When a S substitutional on Te (S_Te) (site 3 of 3) in Pb5CdSe3Te3 (space group P3m1) (site fraction 1/12) is calculated with hybrid DFT (HSE06), the computed widest band gap in the vicinity of the Fermi level is 0.903 eV and the computed energy separation between the highest filled and lowest empty states is 0.903 eV.
We ran DFT-PBEsol on Sn substituting for Sc in LaScTl2Se4 (space group P2/m) (1 in 4) and found that its computed widest band gap in the vicinity of the Fermi level is 0.815 eV and its computed energy separation between the highest filled and lowest empty states is 0.000 eV.
When Br substituting for S in Cd3STe2 (space group Imm2) (1 in 5) is calculated with hybrid DFT (HSE06), the computed widest band gap in the vicinity of the Fermi level is 1.321 eV and the computed energy separation between the highest filled and lowest empty states is 0.000 eV.
We ran DFT-PBEsol on Sr substituting for La in LaSbO4 (space group C2/c) (1 in 8) and found that its computed widest band gap in the vicinity of the Fermi level is 2.373 eV and its computed energy separation between the highest filled and lowest empty states is 0.000 eV.
When CaRhF6 (space group R-3) is calculated with M08-HX (remark: doubtful), the computed widest band gap in the vicinity of the Fermi level is 6.427 eV.
When a Mn substitutional on Ag (Mn_Ag) in stannite-type silver zinc tin sulfide (site fraction 1/8) is calculated with hybrid DFT (HSE06) (remark: doubtful: the moment doesn't fit the electron count, so bands are partly filled on this k-mesh), the computed widest band gap in the vicinity of the Fermi level is 1.100 eV, the computed energy separation between the highest filled and lowest empty states is 0.000 eV, the net spin magnetic moment per cell is 4.75 μB and the largest atomic spin magnetic moment is 4.450 μB.
When an Ir substitutional on Pd (Ir_Pd) in Zr2Pd2InSb (space group I-42d) (site fraction 1/8) is calculated with r²SCAN+rVV10, the computed widest band gap in the vicinity of the Fermi level is 0.602 eV and the computed energy separation between the highest filled and lowest empty states is 0.000 eV.
When Ga substituting for Be in orthorhombic BeSiN2 (space group Pna21) (1 in 8) is calculated with hybrid DFT (HSE06), the computed widest band gap in the vicinity of the Fermi level is 4.015 eV, the computed energy separation between the highest filled and lowest empty states is 1.404 eV, the net spin magnetic moment per cell is 1 μB and the largest atomic spin magnetic moment is 0.109 μB.
We ran DFT (r2SCAN) on La4Cu4O4SSe3 (space group P4mm) and found that its computed widest band gap in the vicinity of the Fermi level is 1.869 eV and its computed energy separation between the highest filled and lowest empty states is 1.869 eV.
When neutral Sn on the In site (Sn_In) in In2Ga2SnO8 (space group C2/m) (39-atom supercell) is calculated with HLE17, the computed widest band gap in the vicinity of the Fermi level is 2.080 eV and the computed energy separation between the highest filled and lowest empty states is 0.000 eV.
When Rb2CdSnCl6 (space group R-3) is calculated with hybrid DFT (HSE06), the computed widest band gap in the vicinity of the Fermi level is 2.976 eV and the computed energy separation between the highest filled and lowest empty states is 2.976 eV.
When neutral Mn on the Ni site (Mn_Ni) in Ca3MnNiO6 (space group R-3c) (44-atom supercell) is calculated with DFT-PBEsol (remark: not the ground state; doubtful: the moment doesn't fit the electron count, so bands are partly filled on this k-mesh), the computed widest band gap in the vicinity of the Fermi level is 0.788 eV and the computed energy separation between the highest filled and lowest empty states is 0.000 eV.
We ran r²SCAN+D3(BJ) on an Al substitutional on In (Al_In) in InSiTe3 (space group P-31m) (site fraction 1/6) and found that its computed widest band gap in the vicinity of the Fermi level is 0.701 eV and its computed energy separation between the highest filled and lowest empty states is 0.701 eV.
We ran hybrid DFT (HSE06) on a neutral S vacancy defect (Vac_S) (site 3 of 4) in MgCd2S2Se (space group Cm) (36-atom supercell) and found that its computed widest band gap in the vicinity of the Fermi level is 2.429 eV and its computed energy separation between the highest filled and lowest empty states is 2.429 eV.
We ran hybrid DFT (HSE06) on an As substitutional on P (As_P) in BaThP2O8 (space group C2/c) (site fraction 1/8) and found that its computed widest band gap in the vicinity of the Fermi level is 7.172 eV and its computed energy separation between the highest filled and lowest empty states is 7.172 eV.
We ran DFT (r2SCAN) on MgCd2Zn3Te6 (space group Cm) and found that its computed widest band gap in the vicinity of the Fermi level is 1.457 eV and its computed energy separation between the highest filled and lowest empty states is 1.457 eV.